Computed values

Compound	Case	Method	Remark	Isotropic ⁵⁵Mn HFC a_iso [MHz]	A_aniso(⁵⁵Mn) (A∥ = A_iso + 2A_aniso) [MHz]
wurtzite GaN	Cd–Mn defect pair (CdGa–MnGa), charge +1, spin 1, about Cs symmetry, nucleus: Mn with 4 N at 1.74 to 1.83 Å, part of the defect and with the most spin	r²SCAN on HSE06 geometries	transition-metal guests' couplings missed their lab check; the orbital term is left out, and may be large	-56.7	-13.2